{"formula": "hydrogen-passivated Si(100)-2×1 surface with a single H on every dimer atom", "case": "F atom (bonded to Si of the surface; one of 2 alike) of reacted F2 (split into 2 × F (on Si)), surface coverage 0.85 nm⁻²", "xc": "r2SCAN ΔSCF on r2SCAN+rVV10 geometries", "remark": "other products may be lower", "binding energy E_b of the fluorine 1s level with respect to the vacuum level of the surface without adsorbates (calibrated to one measured line) [eV]": 690.72}
{"formula": "(0001)-oriented β-Si3N4 with surface concentrations of 6.0 × 10¹⁴ NH2/cm² and 6.0 × 10¹⁴ NH/cm²", "case": "F atom (bonded to Si of the surface; accepting an H bond from N) of reacted MoF6 (split into F5H2MoN (with NH2 from the slab, with no bond to the surface) and F (on Si)), surface coverage 0.67 nm⁻²", "xc": "HSE06 ΔSCF on r2SCAN+rVV10 geometries", "remark": "its lab check passed, but had no case like this; other products may be lower", "binding energy E_b of the fluorine 1s level with respect to the vacuum level of the surface without adsorbates (calibrated to one measured line) [eV]": 689.64}
{"formula": "amorphous SiO2 with 2.1 OSiMe3 and 2.1 OH per nm²", "case": "F atom (bonded to Si of the surface) of reacted MoF6 (split into CH3F5Mo (with CH3 from the slab, with no bond to the surface) and F (on Si)), surface coverage 0.69 nm⁻²", "xc": "PBEsol ΔSCF on r2SCAN+rVV10 geometries", "remark": "its lab check passed, but had no case like this; one small patch, and a learned potential made the glass; the surface is metastable, as it has a lower form; other products may be lower", "binding energy E_b of the fluorine 1s level with respect to the vacuum level of the surface without adsorbates (calibrated to one measured line) [eV]": 691.52}
{"formula": "bare RuAl(110)", "case": "F atom (bonded to W, and to Ru of the surface) of intact adsorbed WF6, coverage 1.00 per nm²", "xc": "r2SCAN ΔSCF on r2SCAN+rVV10 geometries", "remark": "its lab check passed, but had no case like this; partly dissociated, with a bond stretched by over 18%; at best metastable, as a reacted form is lower", "fluorine 1s electron binding energy below the Fermi level after calibration against a single experimental peak [eV]": 684.55}
{"formula": "Ir(111) surface with a 1/4 ML (2×2) oxygen overlayer in fcc hollow sites", "case": "F atom (bonded to Ir of the surface; one of 2 alike) of reacted F2 (split into 2 × F (on Ir)), surface coverage 0.98 nm⁻²", "xc": "r2SCAN ΔSCF on r2SCAN+rVV10 geometries", "remark": "its lab check passed, but had no case like this; other products may be lower", "fluorine 1s electron binding energy below the Fermi level after calibration against a single experimental peak [eV]": 681.77}
{"formula": "clean Mo(110) surface", "case": "F atom (bonded to 3 Mo of the surface; one of 2 alike) of reacted F2 (split into 2 × F (on Mo)), surface coverage 0.89 nm⁻²", "xc": "PBEsol ΔSCF on r2SCAN+rVV10 geometries", "remark": "its lab check passed, but had no case like this; other products may be lower", "fluorine 1s electron binding energy below the Fermi level after calibration against a single experimental peak [eV]": 684.73}
{"formula": "OH-terminated amorphous HfO2 (6.7 OH nm⁻²)", "case": "F atom (bonded to Xe, and to Hf of the surface) of intact adsorbed XeF2, surface coverage 0.84 nm⁻²", "xc": "r2SCAN ΔSCF on r2SCAN+rVV10 geometries", "remark": "its lab check passed, but had no case like this; one small patch, and a learned potential made the glass; at best metastable, as a reacted form is lower; less sure, as electrons probably drifted into a level that the hole pulls down", "binding energy E_b of the fluorine 1s level with respect to the vacuum level of the surface without adsorbates (calibrated to one measured line) [eV]": 690.25}
{"formula": "bare α-Al2O3(0001)", "case": "F atom (in F4W; bonded to W, and to Al of the surface) of reacted WF6 (split into F4W (on Al and O) and 2 × F (on Al)), coverage 0.73 per nm²", "xc": "HSE06 ΔSCF on r2SCAN+rVV10 geometries", "remark": "its lab check passed, but had no case like this; other products may be lower", "binding energy E_b of the fluorine 1s level with respect to the vacuum level of the surface without adsorbates (calibrated to one measured line) [eV]": 691.36}